With DFT (r2SCAN), we obtain for He at an interstitial site in cubic Rh-Al compound RhAl (Pm-3m) (a further low-energy defect structure, 1 Al adjacent to the He atom, which lies 1.05 Å from the closest ideal Al site) a smallest ħω of the three localized He modes in a rigid host lattice of 58 meV, a He vibrational energy ħω (middle of three modes, frozen host lattice) of 59 meV and a highest of the three localised-mode energies of helium (frozen host) of 124 meV.

Calculations on CO2 adsorbed on aminated monoclinic HfO2(001), with 3.8 bridging NH2 and 3.8 bridging OH per nm² (coverage 0.95 per nm², reacted: CH2NO2 (with NH2 from the surface, on Hf)) with rev-vdW-DF2//r²SCAN+rVV10 (remark: not checked against measurements; the surface is metastable, as it has a lower form; other products may be lower) yield a reactive adsorption energy E_ads vs. gas-phase adsorbate (more negative = stronger binding) of -1.04 eV.

Calculations on interstitial H in amorphous In-Ga-Sn oxide (In:Ga:Sn = 4:1:1) (charge -1, with H bonded to In at 1.82 Å, In at 2.17 Å, and 2.57 Å from the nearest O) with DFT (r2SCAN) (remark: a learned potential made the glass; this method's wavenumbers just missed their lab check) yield a highest harmonic vibrational frequency of H of 1449 cm⁻¹ and a Bader charge of the hydrogen atom of -0.44 e.

Calculations on HF attack on a SiH2(GeH3)-GeH3 cluster representing SiGe with Si–Ge bond rupture in aqueous medium (1 extra explicit H2O, 1 M etchant, associative mechanism) with r²SCAN-D4/SMD//B3LYP-D4 (remark: this method missed its lab check; the change with temperature is unreliable; ωB97M-V's barriers for Ge and SiGe are far above those from measured etch rates) yield a log10 of the Eyring rate constant per bond (s⁻¹) at 80 °C and 1 M etchant of -7.9.